β-Si3N4, substitutional C on the Si site neighboring substitutional P on the Si site, charge -3, C1 symmetry, local vibrational mode: the 3rd highest of 5 found about its light atoms, in a phonon gap / r²SCAN (remark: its lab check passed, but had no case like this; the defect has a further local mode, which wasn't calculated; further local modes may be missing) / harmonic vibrational frequency: 812 cm^-1 / harmonic frequency with ¹³C substituted for ¹²C at the defect C atom: 806 cm^-1
H/Si(110) at a coverage of one H on every top-layer Si atom, etch step (*Si)(*SiH)SiCl2 + Cl2(g) → (*SiH)SiCl3 + *SiCl (Cl2 breaking the Si-Si back bond; once the site has reacted with 1 HCl), computational cell spanning 1.25 nm² in the surface plane / rev-vdW-DF2//r²SCAN+rVV10 (remark: not checked against measurements) / reactant adsorption energy (negative if bound): -0.26 eV / product energy relative to the separated reactants: -4.02 eV
Sm-doped tetragonal (P42/nmc) Hf0.5Zr0.5O2 with Sm on 12.5% of cation sites and compensating vacancies on 3.12% of O sites, zero stress, one Hf14Zr14Sm4O62 special quasirandom structure (SQS) / GGA-PBEsol (remark: the same calculation in r2SCAN+rVV10 missed its lab check; the polar phase is strongly distorted; the tetragonal cell is distorted, and is tetragonal only on average; nearer to cubic than to tetragonal) / ΔE vs. Pca2_1: -26.3 meV per formula unit
a-SiO2 with an OH site density of 4.1 sites/nm², reaction O-H* + AlMe2(OiPr) → O-AlMe(OiPr)* + CH4 (AlMe2(OiPr) = isopropoxodimethylaluminium) at a full inhibitor layer of acetic acid (bound by AcOH + OH* → C2H3O2* + H2O; 3.4 per nm²), cell footprint 1.45 nm² / r²SCAN+rVV10 (remark: not checked against measurements; one patch of a glass that a learned potential made; the slab has a lower form) / reaction energy to the adsorbed products, relative to the separated reactants: -2.63 eV
gas-phase dissociative electron attachment e⁻ + HfCp(NMe2) → Hf(NMe2) + Cp⁻ / PBE0-D3(BJ)//ωB97X-D3(BJ) (remark: not checked against measurements) / 0 K thermochemical threshold energy: 2.43 eV
the gas-phase dissociative electron attachment e⁻ + n-C3F7 → C2F5⁻ + CF2, parent molecule: heptafluoropropyl radical / B2GP-PLYP-D3(BJ)//ωB97X-D3(BJ) (remark: not checked against measurements) / 0 K thermochemical threshold energy: 0.49 eV
gas-phase reaction Cr(CO)5(PF3) → Cr(CO)5 + PF3 / a collision-limit estimate on r²SCAN-D4//PBE0-D3(BJ) (remark: not checked against measurements) / log10 k∞ (s⁻¹), upper bound, 200 °C: -0.6 / log10 k∞ (s⁻¹), upper bound, 300 °C: 2.7 / log10 k∞ (s⁻¹), upper bound, 400 °C: 5.1
a Si dangling bond (backed by three Si) near the interface of Al2O3 on Si(001), 0.9 Å into the Si from interface 1, the upper (001) face of Si against Al2O3, total charge 0, reaction: Si• + NH3 → Si-NH2 + H / r²SCAN (remark: one path at one site in one model; the bonds that change differ from those named; the released atom ends up bonded, not free; not checked against measurements) / ΔE‡ (forward): 1.73 eV
vapor-phase ligand metathesis of TiF4 with Al(C2H5)3 giving Ti(C2H5)F3 and Al(C2H5)2F / r²SCAN-D4//ωB97X-D3(BJ) (remark: not checked against measurements) / enthalpy change of the reaction at 298 K: -17.2 kJ mol⁻¹
InGaZnO4 [P2/m], substitutional Hf on the In site neighboring an O monovacancy, ordered cation sublattice, sites In(6 O, d̄ = 2.19 Å) and O(3 In + 1 Zn, d̄ = 2.12 Å), M = 1 μB at q = +2 and 0 μB at q = +1, metastable state for q = +2 / HSE06 + one-dimensional multiphonon theory (remark: one charge is never the lowest (negative U); the pair isn't bound at some charges; one vibration describes it poorly; near or past the s-wave limit, so it only shows fast capture; such values missed their lab check badly, and real capture can be far faster) / direct multiphonon-emission cross section for conduction-band electron capture at 300 K, q = +2: 7.4e-12 cm² / direct multiphonon-emission cross section for conduction-band electron capture at 150 K, q = +2: 1.6e-11 cm² / direct multiphonon-emission cross section for conduction-band electron capture at 450 K, q = +2: 4.6e-12 cm² / nonradiative electron capture coefficient at 300 K, direct multiphonon emission, for a center initially in charge state +2: 0.00017 cm³/s / local Arrhenius activation energy of the electron-capture cross-section σn at about 300 K, trap charge +2 before capture: -0.03 eV
H-transfer step from adsorbed CCH2OH to the Ir(111) surface, CCH2OH* → CCHOH* + H* / rev-vdW-DF2 / C-H bond length in the transition state (breaking bond): 1.33 Å / abs(ν_imag) at the TS, rigid slab: 181 cm^-1 / q_Bader(ads) at the TS: -0.19 e / E_ZPE(TS) − E_ZPE(IS): -0.12 eV
Σ33(118) STGB with tilt axis [1-10] in face-centred cubic Cu / r²SCAN (remark: a lower structure may exist; may depend on the cell's size) / site-to-nucleus distance of the largest interstitial site: 1.91 Å
amorphous Ta2O5 with 4.7 OH per nm², reaction O-H* + Ru(tmm)(CO)3 → O-Ru(CO)3(tmm·H)* (Ru(tmm)(CO)3 = tricarbonyl(trimethylenemethane)ruthenium) at a full inhibitor layer of (dimethylamino)trimethylsilane (bound by SiMe3(NMe2) + H* → SiC3H9* + C2H7N; 3.9 per nm²), less one molecule per cell,, 1.27 nm² cell / r²SCAN+rVV10 (remark: one patch of a glass that a learned potential made; the slab has a lower form) / length of the reacting H–C bond in the transition-state structure: 1.22 Å / length of the reacting Ru–O bond in the transition-state structure: 3.01 Å / length of the reacting O–H bond in the transition-state structure: 1.61 Å / length of the reacting Ru–C bond in the transition-state structure: 2.46 Å
the reaction Mo(NH2)F5* + H* → Mo(NH2)F4* + HF* on Mo/N-terminated β-Mo2N(001) / optB88-vdW//rev-vdW-DF2 (remark: this method puts whole depositions too far uphill) / ΔE of reaction with adsorbates at infinite separation: -0.71 eV
reaction NiCp2* → Ni(Cp)* + (Cp)* on Ni/Si-terminated NiSi(111) precovered with 2.6 Si per nm², 1.54 nm² of surface per periodic cell / rev-vdW-DF2 (remark: this method missed its lab check on clean surfaces' barriers; the path may rise further; only an estimate, as no saddle converged) / forward barrier Ea,fwd, referenced to the adsorbed reactant: 1.57 eV / saddle-point energy with respect to the gaseous reactant: -0.06 eV
bilayer of α-In2Se3-type Ga2S3 (fourfold side down) in AbBcA CaAbC stacking, atomic planes listed from the bottom, A/B/C for anions and a/b/c for cations / HSE06-D3(BJ) on r²SCAN+rVV10 geometries (remark: not checked against measurements) / Δφ (electrostatic potential in vacuum, above minus below): -3314.9 mV
single ruthenium adatom on two pseudomorphic layers of Pt on Ru(0001) / transition-state theory on RPBE with r²SCAN+rVV10's prefactor (remark: not checked against measurements; the adatom is metastable, as it's lower once it enters or rearranges the surface; the added element's arrangement is assumed; only a scale, as the barrier is under 3 kT) / hop frequency per pathway in the easiest direction at 400 °C: 1.5e+11 s⁻¹
pair of neutral N and La atoms in vacuum, lowest state found, φ defined by V(r) = (Z_1Z_2e²/4πε_0r)φ(r) / scalar-relativistic r²SCAN (remark: not checked against measurements) / ratio of the interatomic potential to the unscreened nuclear Coulomb repulsion at 0.5 Å: 0.0675 / ratio of the interatomic potential to the unscreened nuclear Coulomb repulsion at 0.6 Å: 0.0460 / ratio of the interatomic potential to the unscreened nuclear Coulomb repulsion at 0.7 Å: 0.0325
one Ti atom on free-standing pristine monolayer InSe / RPBE on r²SCAN+rVV10 geometries (remark: the same calculation in r2SCAN+rVV10 missed its lab check; the highest hop lies on one face, not in the crossing) / transition-state energy relative to the isolated atom, for passage through the sheet: -1.42 eV
Pd2Si [P-62m], interstitial O, under 1 bar of O2, if no compound forms / r²SCAN (remark: not checked against measurements; beyond the dilute limit, so only a formal value) / log₁₀ ceq (dissolved O atoms per host atom, T = 100 °C): 3.6 / log₁₀ ceq (dissolved O atoms per host atom, T = 400 °C): 0.2 / log₁₀ ceq (dissolved O atoms per host atom, T = 800 °C): -1.3
formation of [RhH(acac)I] from [Rh(acac)] and HI by gas-phase oxidative addition, acac: acetylacetonate / ωB97X-D3(BJ) / I–H distance in the product (broken bond): 2.85 Å / Mayer bond order (MBO) of the cleaved I–H bond in the product: 0.04 / length of the new rhodium–iodine bond in the reaction product: 2.54 Å / Mayer's bond order for the new rhodium-iodine bond in the reaction product: 1.06 / length of the new rhodium–hydrogen bond in the reaction product: 1.49 Å / Mayer's bond order for the new rhodium-hydrogen bond in the reaction product: 0.95
amorphous Al2O3 with 7.2 OH per nm², reaction [C2H5O]* + Ru(EtCp)2 → EtCp* + [C2H5O]Ru(EtCp) (Ru(EtCp)2 = bis(ethylcyclopentadienyl)ruthenium) at a full inhibitor layer of ethanol (bound by EtOH + OH* → C2H5O* + H2O; 5.4 per nm²), less one molecule per cell,, 1.11 nm² cell, gas at 10 Pa / transition-state theory on optB88-vdW//r²SCAN+rVV10 (remark: not checked against measurements; a higher saddle may lie on the way; from a constrained structure, not a true saddle; one patch of a glass that a learned potential made; the products lie above the transition state; the slab has a lower form; with estimated vibrations) / log10 of the first-order rate constant for reaction of the adsorbed species, in s⁻¹, at 250 °C: -27.5
CH3NH2 adsorbed on Si-terminated IrSi(011) (axes b < a < c) / detailed balance with unit sticking on optB88-vdW//rev-vdW-DF2 (remark: the same calculation in rev-vdW-DF2 missed its lab check on binding energies) / log₁₀ of the desorption rate coefficient in s⁻¹ at 200 °C: 1.5 / log₁₀ of the desorption rate coefficient in s⁻¹ at 300 °C: 4.1 / log₁₀ of the desorption rate coefficient in s⁻¹ at 400 °C: 5.9
reactant complex of the gas-phase abstraction Ru(EtCp)2 + OH → Ru(cyclo[C(CHCH3)CHCHCHCH])(EtCp) + H2O, doublet state / PBE0-D3(BJ)//ωB97X-D3(BJ) (remark: not checked against measurements) / ΔH_298 with respect to the isolated reactants: -22.2 kJ mol⁻¹
Ti(CH3)2(a) → Ti(CH3)(a) + CH3(a), TiN(100), N/Ti termination / harmonic transition-state theory on r²SCAN+rVV10//rev-vdW-DF2 (remark: the same calculation in rev-vdW-DF2 missed its lab check on barriers) / base-10 logarithm of the forward reaction rate constant in s⁻¹ at 200 °C: -2.6 / base-10 logarithm of the forward reaction rate constant in s⁻¹ at 300 °C: 0.5 / base-10 logarithm of the forward reaction rate constant in s⁻¹ at 400 °C: 2.7 / log₁₀(k_−1/s⁻¹), reverse step, per site with θ = 1 for each reacting adsorbate, T = 300 °C: 11.3
clean Co(0001), reaction Ru(EtCp)(NC4H4) → C11H12NRu* + H* (by C-H scission; Ru(EtCp)(NC4H4) = (ethylcyclopentadienyl)(pyrrolyl)ruthenium), cell footprint 0.84 nm² / RPBE//r²SCAN+rVV10 (remark: not checked against measurements) / reaction energy to the adsorbed products, relative to the separated reactants: 0.80 eV
gas-phase reaction GaH2(SiH3) → GaH(SiH3) + H / a collision-limit estimate on ωB97M(2)//PBE0-D3(BJ) (remark: not checked against measurements) / log10 k∞ (s⁻¹), upper bound, 200 °C: -20.0 / log10 k∞ (s⁻¹), upper bound, 300 °C: -13.7 / log10 k∞ (s⁻¹), upper bound, 400 °C: -9.2
amorphous 2:1:1 indium-gallium-zinc oxide, Ga atom (neighbours O at 1.77, 1.86, 1.87 and 1.88 Å; nearest metal In at 2.76 Å; 2.41 Å from the defect) at an O vacancy (charge +2; the missing O was bonded to 2 In and 1 Ga; nearest metals In at 2.3 Å, Ga at 2.4 Å, In at 2.4 Å, In at 2.7 Å and Ga at 3.5 Å) / LAK on r²SCAN geometries (remark: such values missed their lab check; a learned potential made the glass; includes a lasting rearrangement of the glass) / C_Q(⁷¹Ga): -17.6 MHz / quadrupolar asymmetry parameter ηQ: 0.35
reaction Rh(CO)(NH3)(g) + e⁻ → Rh(CO)⁺(g) + NH3(g) + 2e⁻ / B2GP-PLYP-D3(BJ)//ωB97X-D3(BJ) (remark: not checked against measurements) / 0 K thermochemical threshold energy: 9.41 eV
pair of neutral Sc and Lu atoms in vacuum, lowest-energy state found, with respect to the isolated atoms / scalar-relativistic Hartree-Fock (remark: not checked against measurements) / energy relative to the separated atoms at R = 0.3 Å: 8469.8 eV / energy relative to the separated atoms at R = 0.35 Å: 5637.1 eV / energy relative to the separated atoms at R = 0.4 Å: 3857.1 eV / energy relative to the separated atoms at R = 0.45 Å: 2680.4 eV / energy relative to the separated atoms at R = 0.5 Å: 1907.1 eV / energy relative to the separated atoms at R = 0.6 Å: 1039.9 eV
a-HfO2 with an OH site density of 6.7 sites/nm², reaction [C2H5S]* + HfCl4 → Cl* + [C2H5S]HfCl3 at a full inhibitor layer of ethanethiol (bound by EtSH + OH* → C2H5S* + H2O; 3.3 per nm²), cell footprint 1.19 nm² / ωB97M-V//r²SCAN+rVV10 (remark: not checked against measurements; from a constrained structure, not a true saddle; one patch of a glass that a learned potential made; the constraint may raise the top; the products lie above the transition state) / transition-state energy relative to the separated reactants: -0.68 eV
an isolated pair of neutral Xe and Cs atoms, lowest electronic state found, positive if the Cs end is positive / scalar-relativistic r²SCAN / dipole moment function μ(R) at R = 2.4 Å: 0.57 D / dipole moment function μ(R) at R = 2.6 Å: 0.00 D / dipole moment function μ(R) at R = 2.8 Å: -0.67 D / dipole moment function μ(R) at R = 3 Å: -1.24 D / dipole moment function μ(R) at R = 3.25 Å: -1.69 D / dipole moment function μ(R) at R = 3.5 Å: -1.88 D